[r2SCAN] RuSi (P2_1/c): wavelength of the reflectance dip = 690 nm, R at the reflectance dip = 42 %
[r2SCAN] Nb4SnB3 (P6_3/mmc): spectral reflectance R(λ) at 450 nm = 50 %, spectral reflectance R(λ) at 550 nm = 51 %, spectral reflectance R(λ) at 633 nm = 50 %, spectral reflectance R(λ) at 650 nm = 49 %
[r2SCAN] Ca4Au2N (I4/mmm): Ca 3d PDOS at EF (states/eV/Ca atom) = 0.24, Au 5d PDOS at EF (states/eV/Au atom) = 0.015, N 2p PDOS at EF (states/eV/N atom) = 0.12
[r2SCAN+rVV10] RbTcI6 (C2/m): magnetic moment = 0.3 μ_B/atom